Calculations on a surface Ru atom (bonded to 6 Al and 4 Ru, and to P of the adsorbate; 0.1 Å above the adsorbate-free surface's top heavy atom) beside intact adsorbed PCl3 on bare RuAl(110) (coverage 1.00 per nm²) with RPBE ΔSCF on r2SCAN+rVV10 geometries (remark: its lab check passed, but had no case like this; at best metastable, as a reacted form is lower) yield a Ru 3d5/2 binding energy shift relative to the substrate peak of 0.41 eV.